Calculated properties

According to DFT (r2SCAN), Ag2Mo3O10 in Fmm2 has a ρ of 5.87 g cm⁻³, an E_compound − E_competing phases of 89 meV/atom and a crystal binding energy relative to isolated atoms of 5.04 eV atom⁻¹. According to r²SCAN+U+rVV10, tetragonal Cs2CrBr4 in P4/mmm has a ρ of 3.61 g cm⁻³ and an E_compound − E_competing phases of 55 meV/atom.